Computed values

PBEsol (partly with r2SCAN force constants) + T-matrix and Boltzmann transport run on 4H-SiC, gadolinium incorporated on the silicon sublattice, polytype 4H, cubic (k) Si site, charge state -1, N_def = 1E20 cm^-3, carrier scattering of phonons omitted (remark: the same calculation in r2SCAN missed its lab check on dopants that give free carriers; the defect's scattering is probably a little low; from a small supercell, whose images affect the defect strongly) finished: in-plane (⊥ c) lattice thermal conductivity at room temperature = 130 W m-1 K-1, phonon thermal conductivity parallel to the c-axis at room temperature = 115 W m-1 K-1